Task: estimate the HSE06 result for SrInVF6 (#149) (with the lattice vectors of CaInVF6).
Answer: average nearest-neighbor distance ⟨d_NN⟩ 2.079 Å and mean distance d_avg of the 6 nearest atoms from the Sr site 2.376 Å